Simulation summary

monoclinic Ge5Si3 [No. 8], under biaxial strain of -1% in the (010) plane
functional: B3LYP+SOC
V/N: 22 A^3/atom